First-principles data

harmonic transition-state theory on rev-vdW-DF2 predicts that the reaction Ta(cyclo[CCHCHCHCH])* → Ta* + cyclo[CCHCHCHCH]* on Al-terminated Al3Ta(110) (remark: this method missed its lab check on barriers; only an estimate, as no saddle converged) has a log₁₀ of the forward rate constant k$_{f}$ (s⁻¹) at 200 °C of -13.7, a log₁₀ of the forward rate constant k$_{f}$ (s⁻¹) at 300 °C of -9.0, a log₁₀ of the forward rate constant k$_{f}$ (s⁻¹) at 400 °C of -5.6 and a log10 k$_{b}$ (s⁻¹ per site, unit coverages) at 300 °C of 9.4.
harmonic transition-state theory on rev-vdW-DF2 predicts that Ta(CH$_{3}$)(NH$_{3}$)Cl$_{2}$* → Ta(NH$_{3}$)Cl$_{2}$* + CH$_{3}$* on the N-terminated ε-TaN(10-11) surface (remark: this method missed its lab check on barriers) has a log₁₀ of the forward rate constant k$_{f}$ (s⁻¹) at 200 °C of 9.4, a log₁₀ of the forward rate constant k$_{f}$ (s⁻¹) at 300 °C of 10.2, a log₁₀ of the forward rate constant k$_{f}$ (s⁻¹) at 400 °C of 10.7 and a log10 k$_{b}$ (s⁻¹ per site, unit coverages) at 300 °C of 5.2.
harmonic transition-state theory on optB88-vdW//rev-vdW-DF2 gives the reaction AlCpCl2* → AlCl2* + (Cp)* on Al-terminated θ-CuAl2(001) (remark: the same calculation in rev-vdW-DF2 missed its lab check on barriers) a log₁₀ of the forward rate constant k$_{f}$ (s⁻¹) at 200 °C of 7.9, a log₁₀ of the forward rate constant k$_{f}$ (s⁻¹) at 300 °C of 8.4, a log₁₀ of the forward rate constant k$_{f}$ (s⁻¹) at 400 °C of 8.8, a log10 k$_{b}$ (s⁻¹ per site, unit coverages) at 300 °C of 7.7 and a log10 of the reactive sticking probability at 300 °C of 0.0.
harmonic transition-state theory on RPBE//rev-vdW-DF2 predicts that cyclo[CCCH$_{2}$CH$_{2}$CCHCH$_{2}$CH]_ad + O_ad → cyclo[CCCH$_{2}$CH$_{2}$CCCH$_{2}$CH]_ad + OH_ad on the (211) surface of Rh has a 200 °C forward rate constant per site at unit coverages, log10(k/s⁻¹) of -2.9, a 300 °C forward rate constant per site at unit coverages, log10(k/s⁻¹) of -0.1, a 400 °C forward rate constant per site at unit coverages, log10(k/s⁻¹) of 1.9 and a log10 k$_{b}$ (s⁻¹ per site, unit coverages) at 300 °C of -5.0.
harmonic transition-state theory on rev-vdW-DF2 predicts that the conversion of surface-bound Me-amd and H$_{2}$O into surface-bound HMe-amd and OH on nickel (111) (HMe-amd: N,N'-dimethylacetamidine, Me-amd: N,N'-dimethylacetamidinate) (remark: this method missed its lab check on barriers) has a 200 °C forward rate constant per site at unit coverages, log10(k/s⁻¹) of 9.1, a 300 °C forward rate constant per site at unit coverages, log10(k/s⁻¹) of 9.3, a 400 °C forward rate constant per site at unit coverages, log10(k/s⁻¹) of 9.4 and a log10 k$_{b}$ (s⁻¹ per site, unit coverages) at 300 °C of 10.8.
harmonic transition-state theory on optB88-vdW//rev-vdW-DF2 predicts that the reaction Ru(PhEt)(chd)* → Ru(cyclo[C(CHCH3)CHCHCHCHCH])(chd)* + H* on Ru(0001) precovered with 5.0 H per nm² (1.59 nm² cell, PhEt: ethylbenzene, chd: 1,3-cyclohexadiene) (remark: the same calculation in rev-vdW-DF2 missed its lab check on clean surfaces' barriers; the search may have missed a lower arrangement of the layer; may be too fast, as any rise to the separated fragments isn't counted) has a log₁₀ of the forward rate constant k$_{f}$ (s⁻¹) at 200 °C of 10.0, a log₁₀ of the forward rate constant k$_{f}$ (s⁻¹) at 300 °C of 10.6 and a log₁₀ of the forward rate constant k$_{f}$ (s⁻¹) at 400 °C of 11.0.
harmonic transition-state theory on rev-vdW-DF2 predicts that the reaction Al(N(CH3)2)(CH3)2* → Al(N(CH3)2)(CH3)* + CH3* on Al/Sc-terminated Al3Sc(111) (remark: this method missed its lab check on barriers) has a log₁₀ of the forward rate constant k$_{f}$ (s⁻¹) at 200 °C of 7.5, a log₁₀ of the forward rate constant k$_{f}$ (s⁻¹) at 300 °C of 8.5, a log₁₀ of the forward rate constant k$_{f}$ (s⁻¹) at 400 °C of 9.2, a log10 k$_{b}$ (s⁻¹ per site, unit coverages) at 300 °C of 6.6 and a log10 of the reactive sticking probability at 300 °C of 0.0.
harmonic transition-state theory on optB88-vdW//rev-vdW-DF2 predicts that decomposition of adsorbed Ti(NH2)I4 to adsorbed TiI4 and adsorbed NH2 on N/Ti-terminated TiN(100) (remark: the same calculation in rev-vdW-DF2 missed its lab check on barriers) has a log₁₀ of the forward rate constant k$_{f}$ (s⁻¹) at 200 °C of -3.3, a log₁₀ of the forward rate constant k$_{f}$ (s⁻¹) at 300 °C of 0.0 and a log₁₀ of the forward rate constant k$_{f}$ (s⁻¹) at 400 °C of 2.3.
harmonic transition-state theory on RPBE//rev-vdW-DF2 gives scission of CH$_{2}$OH* into CHOH* and H* on Si-terminated MnP-type RhSi(011) (cell axes ordered b < a < c) a log₁₀ of the forward rate constant k$_{f}$ (s⁻¹) at 200 °C of 3.0, a log₁₀ of the forward rate constant k$_{f}$ (s⁻¹) at 300 °C of 4.7, a log₁₀ of the forward rate constant k$_{f}$ (s⁻¹) at 400 °C of 5.9 and a log10 k$_{b}$ (s⁻¹ per site, unit coverages) at 300 °C of 9.2.
harmonic transition-state theory on RPBE//rev-vdW-DF2 gives SiF$_{3}$I* → SiF$_{2}$I* + F* on C49 TiSi$_{2}$(021) (Si-terminated, a < c < b setting) (remark: the path may rise further; only an estimate, as no saddle converged; the reactant is unbound in this method, so this means little) a log₁₀ of the forward rate constant k$_{f}$ (s⁻¹) at 200 °C of 6.4, a log₁₀ of the forward rate constant k$_{f}$ (s⁻¹) at 300 °C of 7.4 and a log₁₀ of the forward rate constant k$_{f}$ (s⁻¹) at 400 °C of 8.1.
harmonic transition-state theory on rev-vdW-DF2 predicts that the reaction Ir(MeCp)* → Ir(cyclo[C(CH2)CHCHCHCH])* + H* on Ir(211) (remark: this method missed its lab check on barriers) has a log₁₀ of the forward rate constant k$_{f}$ (s⁻¹) at 200 °C of 7.3, a log₁₀ of the forward rate constant k$_{f}$ (s⁻¹) at 300 °C of 8.2, a log₁₀ of the forward rate constant k$_{f}$ (s⁻¹) at 400 °C of 8.8 and a log10 k$_{b}$ (s⁻¹ per site, unit coverages) at 300 °C of -0.1.
harmonic transition-state theory on RPBE//rev-vdW-DF2 predicts that the CHCHCHCCCHO* fragmentation step giving CHCCCHO* + C$_{2}$H$_{2}$* on an Mo(110) slab has a log₁₀ of the forward rate constant k$_{f}$ (s⁻¹) at 200 °C of 8.4, a log₁₀ of the forward rate constant k$_{f}$ (s⁻¹) at 300 °C of 9.2, a log₁₀ of the forward rate constant k$_{f}$ (s⁻¹) at 400 °C of 9.8 and a log10 k$_{b}$ (s⁻¹ per site, unit coverages) at 300 °C of 0.0.
harmonic transition-state theory on rev-vdW-DF2 gives CHNH_ad → CNH_ad + H_ad on δ-Ni$_{2}$Si (100) (Ni-terminated, axes b < a < c) (remark: this method missed its lab check on barriers) a log₁₀ of the forward rate constant k$_{f}$ (s⁻¹) at 200 °C of 4.8, a log₁₀ of the forward rate constant k$_{f}$ (s⁻¹) at 300 °C of 6.5, a log₁₀ of the forward rate constant k$_{f}$ (s⁻¹) at 400 °C of 7.7 and a log10 k$_{b}$ (s⁻¹ per site, unit coverages) at 300 °C of 7.4.
harmonic transition-state theory on RPBE//rev-vdW-DF2 gives the surface dissociation step HCN* + * → CN* + H* on Al/Rh-terminated RhAl(110) a log₁₀ of the forward rate constant k$_{f}$ (s⁻¹) at 200 °C of 8.7, a log₁₀ of the forward rate constant k$_{f}$ (s⁻¹) at 300 °C of 9.7, a log₁₀ of the forward rate constant k$_{f}$ (s⁻¹) at 400 °C of 10.4, a log10 k$_{b}$ (s⁻¹ per site, unit coverages) at 300 °C of 5.7 and a log10 of the reactive sticking probability at 300 °C of -2.5.
harmonic transition-state theory on r2SCAN+rVV10//rev-vdW-DF2 predicts that cleavage of chlorine from surface-bound AlH(CH$_{3}$)Cl, with AlH(CH$_{3}$) and Cl both staying adsorbed, on Al$_{3}$Ti(110) terminated by aluminum (remark: the same calculation in rev-vdW-DF2 missed its lab check on barriers) has a log₁₀ of the forward rate constant k$_{f}$ (s⁻¹) at 200 °C of 10.3, a log₁₀ of the forward rate constant k$_{f}$ (s⁻¹) at 300 °C of 10.7, a log₁₀ of the forward rate constant k$_{f}$ (s⁻¹) at 400 °C of 11.0, a log10 k$_{b}$ (s⁻¹ per site, unit coverages) at 300 °C of 12.3 and a log10 of the reactive sticking probability at 300 °C of 0.0.
harmonic transition-state theory on optB88-vdW//rev-vdW-DF2 predicts that the reaction SiH2Cl2* → SiH2Cl* + Cl* on Co/Si-terminated CoSi(100) (remark: the same calculation in rev-vdW-DF2 missed its lab check on barriers; it probably has a faster way to split) has a log₁₀ of the forward rate constant k$_{f}$ (s⁻¹) at 200 °C of 8.7, a log₁₀ of the forward rate constant k$_{f}$ (s⁻¹) at 300 °C of 9.4, a log₁₀ of the forward rate constant k$_{f}$ (s⁻¹) at 400 °C of 10.0, a log10 k$_{b}$ (s⁻¹ per site, unit coverages) at 300 °C of 8.8 and a log10 of the reactive sticking probability at 300 °C of 0.0.
harmonic transition-state theory on RPBE//rev-vdW-DF2 gives the dissociation of adsorbed Al(CH$_{3}$)$_{3}$ into adsorbed Al(CH$_{3}$)$_{2}$ and CH$_{3}$ on the Al-terminated RuAl(100) surface a log₁₀ of the forward rate constant k$_{f}$ (s⁻¹) at 200 °C of 4.7, a log₁₀ of the forward rate constant k$_{f}$ (s⁻¹) at 300 °C of 6.3, a log₁₀ of the forward rate constant k$_{f}$ (s⁻¹) at 400 °C of 7.3, a log10 k$_{b}$ (s⁻¹ per site, unit coverages) at 300 °C of 6.7 and a log10 of the reactive sticking probability at 300 °C of -8.3.
harmonic transition-state theory on RPBE//rev-vdW-DF2 gives the surface dissociation step CH$_{3}$CH(CH$_{3}$)NH$_{2}$* + * → CH$_{3}$CH(CH$_{3}$)NH* + H* on Ni/Si-terminated NiSi(111) a log₁₀ of the forward rate constant k$_{f}$ (s⁻¹) at 200 °C of 5.6, a log₁₀ of the forward rate constant k$_{f}$ (s⁻¹) at 300 °C of 6.8, a log₁₀ of the forward rate constant k$_{f}$ (s⁻¹) at 400 °C of 7.7, a log10 k$_{b}$ (s⁻¹ per site, unit coverages) at 300 °C of 2.7 and a log10 of the reactive sticking probability at 300 °C of -4.1.
harmonic transition-state theory on rev-vdW-DF2 predicts that the reaction cyclo[CH2CH2CH2CH2CH2CH]* → cyclo[CH2CH2CH2CH2CHCH]* + H* on Si-terminated tetragonal MoSi2(112) (remark: this method missed its lab check on barriers) has a log₁₀ of the forward rate constant k$_{f}$ (s⁻¹) at 200 °C of -3.7, a log₁₀ of the forward rate constant k$_{f}$ (s⁻¹) at 300 °C of -0.7, a log₁₀ of the forward rate constant k$_{f}$ (s⁻¹) at 400 °C of 1.4 and a log10 k$_{b}$ (s⁻¹ per site, unit coverages) at 300 °C of 1.5.
harmonic transition-state theory on rev-vdW-DF2 gives the reaction EtCpH* → (EtCp)* + H* on Co/Si-terminated CoSi2(110) (EtCpH: 1-ethylcyclopentadiene) (remark: this method missed its lab check on barriers) a log₁₀ of the forward rate constant k$_{f}$ (s⁻¹) at 200 °C of 6.3, a log₁₀ of the forward rate constant k$_{f}$ (s⁻¹) at 300 °C of 7.6, a log₁₀ of the forward rate constant k$_{f}$ (s⁻¹) at 400 °C of 8.5, a log10 k$_{b}$ (s⁻¹ per site, unit coverages) at 300 °C of 7.3 and a log10 of the reactive sticking probability at 300 °C of 0.0.
harmonic transition-state theory on optB88-vdW//rev-vdW-DF2 gives cyclo[C(CH$_{2}$CH$_{3}$)CH$_{2}$CH$_{2}$CH$_{2}$CH]* + * → cyclo[C(CH$_{2}$CH$_{3}$)CH$_{2}$CH$_{2}$CHCH]* + H* on IrAl(110) (Al/Ir-terminated) (remark: the same calculation in rev-vdW-DF2 missed its lab check on barriers) a log₁₀ of the forward rate constant k$_{f}$ (s⁻¹) at 200 °C of 5.3, a log₁₀ of the forward rate constant k$_{f}$ (s⁻¹) at 300 °C of 6.7, a log₁₀ of the forward rate constant k$_{f}$ (s⁻¹) at 400 °C of 7.7, a log10 k$_{b}$ (s⁻¹ per site, unit coverages) at 300 °C of 4.2 and a log10 of the reactive sticking probability at 300 °C of -1.5.
harmonic transition-state theory on rev-vdW-DF2 predicts that the reaction Al(CH3)* + H* → Al* + CH4* on Cu(111) (remark: this method missed its lab check on barriers) has a 200 °C forward rate constant per site at unit coverages, log10(k/s⁻¹) of -6.0, a 300 °C forward rate constant per site at unit coverages, log10(k/s⁻¹) of -2.7, a 400 °C forward rate constant per site at unit coverages, log10(k/s⁻¹) of -0.4 and a log10 k$_{b}$ (s⁻¹ per site, unit coverages) at 300 °C of -0.1.
harmonic transition-state theory on optB88-vdW//rev-vdW-DF2 predicts that the reaction Mo((CH3)3CNH)((CH3)3CN)(NH3)* → Mo((CH3)3CNH2)((CH3)3CN)(NH2)* on Mo/N-terminated β-Mo2N(001) (remark: the same calculation in rev-vdW-DF2 missed its lab check on barriers; the program warned about an electronic state; further bonds break past the saddle) has a log₁₀ of the forward rate constant k$_{f}$ (s⁻¹) at 200 °C of 0.9, a log₁₀ of the forward rate constant k$_{f}$ (s⁻¹) at 300 °C of 3.0, a log₁₀ of the forward rate constant k$_{f}$ (s⁻¹) at 400 °C of 4.4 and a log₁₀ of the backward rate constant k$_{b}$ (s⁻¹) at 300 °C of 4.3.
harmonic transition-state theory on optB88-vdW//rev-vdW-DF2 predicts that the reaction Ir(PF$_{3}$)$_{4}$* → Ir(PF$_{3}$)$_{3}$* + PF$_{3}$* on Si-terminated IrSi(011) (axes b < a < c) (remark: the same calculation in rev-vdW-DF2 missed its lab check on barriers) has a log₁₀ of the forward rate constant k$_{f}$ (s⁻¹) at 200 °C of 9.8, a log₁₀ of the forward rate constant k$_{f}$ (s⁻¹) at 300 °C of 10.2, a log₁₀ of the forward rate constant k$_{f}$ (s⁻¹) at 400 °C of 10.6 and a log10 k$_{b}$ (s⁻¹ per site, unit coverages) at 300 °C of -5.3.